formula  symmetry  theory  small-sphere absorption in water over the 400–700 nm range [μm²/μm³]  small-sphere absorption in water over the 700–1350 nm range [μm²/μm³]
TbIr2Si2  P4/nmm  r2SCAN  18  6.6